Calculated properties

Ga5As4Sb [Imm2, No. 44], (100) surface, slab thickness = 6.1 Å | PBE0@PBE | computed band gap 1.31 eV
Hg4SeS3 [P-43m, No. 215] | DFT (LDA) | energy of mixing from HgSe and HgS in the F-43m structure 3.863 meV/atom
CaH4CdO4, V_H[0] defect (site 2 of 2) in a sheet, 20 atoms per supercell | HSE06@PBE (remark: doubtful) | ionization potential 5.68 eV
Sc3AlGa4S12 [R3, No. 146] | DFT (LDA) (remark: doubtful: it includes the strain energy of another functional's geometry) | formation energy -1.19 eV/atom